Crystal	Space group	Case	Method	Result
LuVO4	C2/c	Te substituting for V, 1 in 4	r²SCAN	net spin magnetization integrated over the cell 1 μ_B; maximum atom-resolved spin moment 0.209 μ_B
TiTaCo₂Al₄	P4mm, #99	-	WC	electronic density of states near the Fermi level (within about 0.4 eV) 0.699 states/eV per atom
Ca₅Cu₂In	Fmmm, #69	-	LDA	electronic density of states near the Fermi level (within about 0.4 eV) 0.696 states/eV per atom
Ti5In	P-62m	neutral Ti vacancy (next to 2 In and 10 Ti), 36-atom cell	r²SCAN	electronic density of states near the Fermi level (within about 0.4 eV) 1.017 states/eV per atom